Computed values

Within GGA-PBEsol, AlPd11Sn4 (Ama2) (far pair) (remark: doubtful) is found to have a pair interaction energy (negative = attractive) of 0.568 eV.

Hf15Te10Br2 (Cm) (close pair) was studied in HSE06 (remark: doubtful: it includes the strain energy of another functional's geometry), where its pair interaction energy (negative = attractive) equals 0.067 eV.

Within MACE-MPA-0 (machine-learned potential), Sn2Cd2Pb4AsTe7 (Cm, #8) (pair in the far arrangement) is found to have a pair interaction energy (negative = attractive) of -0.037 eV.

CuNb5O6 (Cm, #8) (dopants on nearby sites) was studied in r²SCAN (remark: doubtful: it includes the strain energy of another functional's geometry), where its pair interaction energy (negative = attractive) equals -0.277 eV.

Within PET-OMAD-S (machine-learned potential), Sn4Sc4Mg4PN11 (P1, #1) (middle pair) is found to have a pair interaction energy (negative = attractive) of -0.254 eV.

Ga8TaTe7 (Pm) (middle pair) was studied in PET-OMAD-S (machine-learned potential) (remark: doubtful: it includes the strain energy of another functional's geometry), where its pair interaction energy (negative = attractive) equals -1.375 eV.

PtNb6B7 (P1, #1) (dopants on nearby sites) was studied in PET-OMAD-S (machine-learned potential), where its pair interaction energy (negative = attractive) equals -0.203 eV.

Within HSE06+D3(BJ), Ga21In3Te10Br2S12 (P3, #143) (pair in the far arrangement) (remark: doubtful: it includes the strain energy of another functional's geometry) is found to have a pair interaction energy (negative = attractive) of 0.101 eV.

Pt4Zr2S6AsSe5 (P3m1, #156) (middle pair) was studied in r²SCAN (remark: doubtful: it includes the strain energy of another functional's geometry), where its pair interaction energy (negative = attractive) equals -0.224 eV.

Ir6MoTa5 (Amm2, #38) (pair in the far arrangement) was studied in SevenNet-0 (machine-learned potential), where its pair interaction energy (negative = attractive) equals -0.029 eV.

Within HSE06, AlGe9Si2 (P-1, #2) (pair in the far arrangement) (remark: doubtful: it includes the strain energy of another functional's geometry) is found to have a pair interaction energy (negative = attractive) of 0.084 eV.

Within HSE03, Ni7SiAl8 (Cmmm, #65) (middle pair) (remark: doubtful: it includes the strain energy of another functional's geometry) is found to have a pair interaction energy (negative = attractive) of 0.335 eV.